compound  symmetry  case  theory  result
Ag1 Al1 Te2(11$\bar{2}$0) surface  R$\bar{3}$m, rhombohedral  8.2 Å thick  PBE  mean nearest-neighbour distance 2.638 Å; height difference between the highest and lowest nuclei in the film 10.84 Å; shortest nearest-neighbor distance 2.629 Å
tetrataenite (NiFe)  -  (110) surface plane, 8.9 Å thick  PBE  mean nearest-neighbour distance 2.482 Å; height difference between the highest and lowest nuclei in the film 7.087 Å; shortest nearest-neighbor distance 2.466 Å
As2 Ga5 P3(11$\bar{2}$0) surface  R3m, rhombohedral  4.0 Å thick  PBE  mean nearest-neighbour distance 2.340 Å; height difference between the highest and lowest nuclei in the film 2.631 Å; shortest nearest-neighbor distance 2.308 Å
L21 MnCo$_2$Si(110) surface  -  3.9 Å thick  PBEsol  mean nearest-neighbour distance 2.342 Å; height difference between the highest and lowest nuclei in the film 2.302 Å; shortest nearest-neighbor distance 2.327 Å
Zn6SSe5  Cm  (010) surface, 6.0 Å film  PBE  mean nearest-neighbour distance 2.395 Å; height difference between the highest and lowest nuclei in the film 4.315 Å; shortest nearest-neighbor distance 2.343 Å
C3 Ge3 Si2(11$\bar{2}$0) surface  P3m1, trigonal  6.6 Å thick  PBE  mean nearest-neighbour distance 1.920 Å; height difference between the highest and lowest nuclei in the film 7.051 Å; shortest nearest-neighbor distance 1.366 Å
Au  -  (111)-oriented film, thickness ≈ 13 Å, Al substituted for the outermost Au  PBEsol  mean nearest-neighbour distance 2.673 Å; thickness d from the bottommost to the topmost atom 11.20 Å; substituent–host nearest-neighbor distance in the film 2.478 Å
Co  Fm-3m  (111) surface, 10.2 Å film  PBE  mean nearest-neighbour distance 2.447 Å; height difference between the highest and lowest nuclei in the film 8.039 Å; shortest nearest-neighbor distance 2.437 Å
As1 Nb1(110) surface  I4$_1$md, tetragonal  8.5 Å thick  PBEsol  mean nearest-neighbour distance 2.555 Å; height difference between the highest and lowest nuclei in the film 7.564 Å; shortest nearest-neighbor distance 2.468 Å
B2 Fe1 Mn1  -  (100)-oriented film, around 7 Å in thickness, indices relative to the ordered structure's axes, outermost Fe exchanged for Os  PBEsol  mean nearest-neighbour distance 1.950 Å; thickness d from the bottommost to the topmost atom 6.013 Å; substituent–host nearest-neighbor distance in the film 2.104 Å
Cd1 Sb2(100) surface  Pna2$_1$, orthorhombic  5.7 Å thick  r2SCAN  mean nearest-neighbour distance 2.798 Å; height difference between the highest and lowest nuclei in the film 3.627 Å; shortest nearest-neighbor distance 2.794 Å
Al3 Ga2 Sb5(11$\bar{2}$0) surface  Cm, monoclinic  6.5 Å thick  r2SCAN  mean nearest-neighbour distance 2.659 Å; height difference between the highest and lowest nuclei in the film 4.886 Å; shortest nearest-neighbor distance 2.641 Å